Computed values

formula & symmetry & system & theory & remark & result \\
\hline
gas-phase dissociation Pt(acac)2 → Pt(acac) + acac & - & acac: acetylacetonato & PBE0-D3(BJ)//ωB97X-D3(BJ) & not checked against measurements & bond cleavage energy at 0 K 4.83 eV \\
amorphous SiO₂ with a surface F coverage of 4.1 nm⁻² & - & etch step (*O)2SiF2 + CHF3(g) → (*O)SiF3 + *OCHF2 (CHF3 breaking the Si-O back bond), 1.45 nm² slab cell, reaction at the Si with starting bonds of 1.56 and 1.58 Å to F and 1.60 and 1.61 Å to O, of which the 1.61 Å one is cleaved & transition-state theory on HSE06-D3(BJ)//r2SCAN+rVV10 & r2SCAN+rVV10 missed its lab check on barriers; one patch of a glass that a learned potential made; one site of one small amorphous model; the surface is metastable, as it has a lower form & base-10 logarithm of the reaction rate in s⁻¹ per unoccupied site, starting from the gaseous reactant at 1 Torr and 25 °C -41.2; base-10 logarithm of the reaction rate in s⁻¹ per unoccupied site, starting from the gaseous reactant at 1 Torr and 250 °C -22.9; base-10 logarithm of the reaction rate in s⁻¹ per unoccupied site, starting from the gaseous reactant at 1 Torr and 600 °C -12.9; log10 of the forward rate constant (s⁻¹) at 25 °C, starting from the adsorbed reactant -34.9; log10 of the forward rate constant (s⁻¹) at 250 °C, starting from the adsorbed reactant -15.0; log10 of the forward rate constant (s⁻¹) at 600 °C, starting from the adsorbed reactant -4.3 \\
Pt(CH3)(cod) adsorbed on Si-terminated PtSi(011) (axes b < a < c) & - & cod: 1,5-cyclooctadiene & r2SCAN+rVV10//rev-vdW-DF2 & the same calculation in rev-vdW-DF2 missed its lab check & formation energy with Pt(s), CH₄(g) and H₂(g) as reference states 7.64 eV \\
alpha-Ge & - & Er at a substitutional site & DD-RSH-CAM + a hydrogenic model with r2SCAN's band mass & an unsure finite-size correction; spin-orbit coupling matters here, and is left out; this method missed its lab check; 4f levels left out & acceptor ionization energy (0/-) 0.01 eV; E_c − ε(0/-) 0.70 eV \\
zincblende InAs & - & Ta-for-In substitution, N_defect = 1e20 cm^-3, charge state +2, free-carrier scattering omitted & PBEsol (partly with r2SCAN force constants) + T-matrix and Boltzmann transport & the same calculation in r2SCAN missed its lab check on dopants that give free carriers; the change in the bonds probably reaches beyond the atoms calculated; from a small supercell, whose images affect the defect strongly; the host's gap nearly or wholly closes in this functional & phonon thermal conductivity at 300 K with the defect's mass mismatch but unchanged force constants 16.8 W/(m K) \\
N-terminated rock-salt TiN(111) / bcc Mo(110) junction & - & listed bottom to top, 9:10 surface-cell match, strain ≤ 0.7%, close-packed rows parallel & DFT-r2SCAN & an idealized interface & interlayer spacing (between the lower TiN and the upper Mo) 1.24 Å; minimum interatomic distance d_min(N–Mo) from the lower TiN slab to the upper Mo slab 2.07 Å; minimum interatomic distance d_min(Ti–Mo) from the lower TiN slab to the upper Mo slab 2.92 Å \\
solid Al(C12H28NSi2)2(Me) (C12H28NSi2 has SMILES CC(C)(C)C(=C[Si](C)(C)C)[N-][Si](C)(C)C) & - & molecular crystal, SG P21/c, 4 f.u./primitive cell & rev-vdW-DF2 & - & ⟨Al–N⟩ 1.928 Å; ⟨Al–C⟩ 2.139 Å; nearest H–H distance between neighbouring molecules 2.08 Å; closest approach of carbon and hydrogen atoms in different molecules 2.83 Å; closest approach of silicon and hydrogen atoms in different molecules 3.41 Å \\
bare TiN(100) & - & MoOCl4 adsorbed on a full inhibitor layer of bis(dimethylamino)dimethylsilane (bound by SiMe2(NMe2)2 → SiC4H12N* + C2H6N*; 1.1 per nm²), less one molecule per cell,, 1.78 nm² cell & transition-state theory on rev-vdW-DF2//r2SCAN+rVV10 & not checked against measurements; its electronic state is in doubt; with estimated vibrations & molecular desorption activation energy from the local Arrhenius slope at 400 °C 5.37 eV; log10 of the molecular desorption rate constant in s⁻¹ at 250 °C -32.9; log10 of the molecular desorption rate constant in s⁻¹ at 400 °C -21.3; log10 of the molecular desorption rate constant in s⁻¹ at 550 °C -14.0 \\
LuPtGa & Pnma, #62 & r2SCAN-relaxed structure, b < a < c & LAK & - & ⟨v_F⟩ 6.13 ×10⁵ m/s \\
an isolated pair of neutral Na and Sc atoms & - & lowest electronic state found, head-on collision, by centre-of-mass energy & scalar-relativistic PBE0 & not checked against measurements & r_min at 1 eV 2.172 Å; r_min at 3 eV 1.827 Å; r_min at 10 eV 1.475 Å; r_min at 30 eV 1.184 Å; r_min at 100 eV 0.860 Å; r_min at 300 eV 0.608 Å \\
hexagonal GaN (P63mc) with Te substituting for 2.78% of the N atoms (1.2×10²¹ cm⁻³) & - & without spin-orbit coupling, periodic arrangement of neutral dopant atoms, undoped bulk r2SCAN cell dimensions & HSE06 on r2SCAN geometries & not checked against measurements & electron Fermi energy referenced to the conduction band edge 1.303 eV \\
P21/c-phase ZrO₂ with 6.25% of cation sites La, 6.25% of cation sites Y and 3.12% of O sites vacant to compensate charge & - & stress-free, Zr₂₈La₂Y₂O₆₂ SQS supercell, one configuration & DFT (LDA) & not checked against measurements & min(a_pc, b_pc, c_pc) 5.133 Å; intermediate axis length of the pseudocubic unit cell 5.206 Å; largest pseudocubic lattice parameter 5.263 Å \\
gas-phase dissociative electron attachment e⁻ + Al(nBu)Cl2 → AlCl2 + nBu⁻ & - & - & r2SCAN-D4//ωB97X-D3(BJ) & not checked against measurements & minimum energy thermochemically required for the reaction at 0 K 3.31 eV \\
diffusion of the Al vacancy along the Σ3 (112)[1-10] symmetric tilt grain boundary in CsCl-type RuAl & - & - & DFT-r2SCAN & not checked against measurements & migration barrier along [1-10] 3.03 eV \\
adsorbed MoF₅ on Mo(110) with preadsorbed F at 7.1 atoms/nm² & - & slab cell with a surface area of 1.12 nm² & optB88-vdW//rev-vdW-DF2 & the same calculation in rev-vdW-DF2 missed its lab check on clean surfaces; the layer rearranges into a higher form than its reference, and a lower one may exist; it may split as it lands; an adsorbed state may be short-lived & weakening of adsorption relative to the clean surface (positive if weaker) 0.76 eV \\
(210) twin boundary of NiSi in its MnP-type structure & - & - & DFT-r2SCAN & not checked against measurements & separation energy 3.26 J m-2 \\